Q: What does DD-r²SCANH with spin-orbit coupling give for LiGe2S (P-3m1)?
A: The E_g^dir − E_g (DD-r2SCANH) is 0.00 eV.

Task: estimate the DD-r²SCANH with spin-orbit coupling result for SrMgF4 (strontium magnesium fluoride) (Cmc21).
Answer: E_g^dir − E_g (DD-r2SCANH) 0.00 eV

Q: What does DD-r²SCANH with spin-orbit coupling give for AgLaO2 (R-3m)?
A: The E_g^dir − E_g (DD-r2SCANH) is 1.04 eV.

Q: What does DD-r²SCANH with spin-orbit coupling give for AgBe2InTe4 (I-4)?
A: The E_g^dir − E_g (DD-r2SCANH) is 0.02 eV.

Task: estimate the DD-r²SCANH with spin-orbit coupling result for TeCl4 (Pna21).
Answer: E_g^dir − E_g (DD-r2SCANH) 0.20 eV

Q: What does DD-r²SCANH with spin-orbit coupling give for TlK3F4 (I4/mmm)?
A: The E_g^dir − E_g (DD-r2SCANH) is 0.00 eV.

Task: estimate the DD-r²SCANH with spin-orbit coupling result for ordered Mg0.5Cd0.5SnO3 (R3).
Answer: E_g^dir − E_g (DD-r2SCANH) 0.11 eV

Task: estimate the DD-r²SCANH with spin-orbit coupling result for Sr3O5 (C2/m).
Answer: E_g^dir − E_g (DD-r2SCANH) 0.02 eV

Q: What does DD-r²SCANH with spin-orbit coupling give for Ca6N3H2I (P-3m1)?
A: The E_g^dir − E_g (DD-r2SCANH) is 0.58 eV.

Q: What does DD-r²SCANH with spin-orbit coupling give for SrLaBr5 (P63/m)?
A: The E_g^dir − E_g (DD-r2SCANH) is 0.00 eV.

Q: What does DD-r²SCANH with spin-orbit coupling give for BaNaP (P-62m)?
A: The E_g^dir − E_g (DD-r2SCANH) is 0.00 eV.

Task: estimate the DD-r²SCANH with spin-orbit coupling result for Mo2PbBaO8 (I-4).
Answer: E_g^dir − E_g (DD-r2SCANH) 0.35 eV

Q: What does DD-r²SCANH with spin-orbit coupling give for NaScZr2N4 (R-3m)?
A: The E_g^dir − E_g (DD-r2SCANH) is 0.79 eV.

Q: What does DD-r²SCANH with spin-orbit coupling give for RaZn2P2 (P-3m1)?
A: The E_g^dir − E_g (DD-r2SCANH) is 0.19 eV.

Task: estimate the DD-r²SCANH with spin-orbit coupling result for LaSeF (P63/mmc).
Answer: E_g^dir − E_g (DD-r2SCANH) 0.00 eV

Task: estimate the DD-r²SCANH with spin-orbit coupling result for CaZnS4C4N4 (C2).
Answer: E_g^dir − E_g (DD-r2SCANH) 0.09 eV

Task: estimate the DD-r²SCANH with spin-orbit coupling result for Al2YAsSe6 (P1).
Answer: E_g^dir − E_g (DD-r2SCANH) 0.30 eV

Task: estimate the DD-r²SCANH with spin-orbit coupling result for Li2HfWO6 (R3).
Answer: E_g^dir − E_g (DD-r2SCANH) 0.07 eV

Task: estimate the DD-r²SCANH with spin-orbit coupling result for Bi4O7 (P-1).
Answer: E_g^dir − E_g (DD-r2SCANH) 0.11 eV

Task: estimate the DD-r²SCANH with spin-orbit coupling result for HgCs2I2F2 (I4/mmm).
Answer: E_g^dir − E_g (DD-r2SCANH) 0.14 eV

Task: estimate the DD-r²SCANH with spin-orbit coupling result for WRbOCl5 (P1).
Answer: E_g^dir − E_g (DD-r2SCANH) 0.11 eV

Q: What does DD-r²SCANH with spin-orbit coupling give for MgLa4O6Te (P4/mmm)?
A: The E_g^dir − E_g (DD-r2SCANH) is 0.27 eV.

Task: estimate the DD-r²SCANH with spin-orbit coupling result for PbZnVO4(OH) (P212121).
Answer: E_g^dir − E_g (DD-r2SCANH) 0.01 eV

Task: estimate the DD-r²SCANH result for AlCa3N3 (P21/c).
Answer: E_g^dir − E_g (DD-r2SCANH) 0.13 eV

Task: estimate the DD-r²SCANH with spin-orbit coupling result for NbLi3S4 (I-42m).
Answer: E_g^dir − E_g (DD-r2SCANH) 0.18 eV

Q: What does DD-r²SCANH with spin-orbit coupling give for ordered Mg0.5Cd0.5S2C2N2 (Pc)?
A: The E_g^dir − E_g (DD-r2SCANH) is 0.02 eV.

Q: What does DD-r²SCANH with spin-orbit coupling give for Zn(NO3)2 (zinc nitrate) (R3)?
A: The E_g^dir − E_g (DD-r2SCANH) is 0.19 eV.

Task: estimate the DD-r²SCANH with spin-orbit coupling result for Cu3K3As2 (R-3m).
Answer: E_g^dir − E_g (DD-r2SCANH) 0.00 eV

Task: estimate the DD-r²SCANH with spin-orbit coupling result for rutile zinc fluoride (P42/mnm).
Answer: E_g^dir − E_g (DD-r2SCANH) 0.05 eV

Q: What does DD-r²SCANH with spin-orbit coupling give for CsHICl (P4/mbm)?
A: The E_g^dir − E_g (DD-r2SCANH) is 0.00 eV.

Task: estimate the DD-r²SCANH result for Al3ScC3 (P63/mmc).
Answer: E_g^dir − E_g (DD-r2SCANH) 1.52 eV

Q: What does DD-r²SCANH with spin-orbit coupling give for β-NaFeO2-type cadmium germanium nitride?
A: The E_g^dir − E_g (DD-r2SCANH) is 0.00 eV.